Computed values

When Pd at the coincidence interface of Rh(111) with O-terminated α-quartz SiO2(0001) (substituting on the most compressed Rh site, one solute atom per 0.81 nm², matched at 13:4 surface cells, rotated by 13.9°, SiO2 strained by -1.5% and -1.5%) is calculated with DFT-r2SCAN (remark: not checked against measurements; an idealized interface, with no sites tried inside the SiO2), the segregation energy from a substitutional site in bulk Rh (negative if bound) is -0.02 eV. We ran DFT-r2SCAN on Ru at the Rh/TaN coincidence phase boundary, (111) plane of Rh against the N-terminated (0001) plane of WC-type TaN (substitution at the most compressed Rh site, coverage one solute per 1.00 nm², 16 and 13 surface cells matched, relative rotation 13.9°, TaN strained 1.5% and 1.5%) (remark: not checked against measurements; an idealized interface, with no sites tried inside the TaN) and found that its segregation energy from a substitutional site in bulk Rh (negative if bound) is 0.05 eV. When Nb at the Σ5 (310)[001] symmetric tilt grain boundary in fcc Rh (one solute atom per 0.91 nm²) is calculated with DFT-PBEsol (remark: the same calculation in r2SCAN missed its lab check), the segregation energy from a substitutional site in bulk Rh (negative if bound) (most stable site) is -0.22 eV.